Simulation summary

| Crystal | Space group | Case | Functional | Result |
|---|---|---|---|---|
| PtNiCu6 | No. 123 | (001) biaxial strain, ε = +1.5% | DFT-PBEsol | volume 11.7 Å³/atom |
| Cd3ZnSe4 | No. 156 | - | DFT-PBE | calculated smallest direct gap 0.735 eV |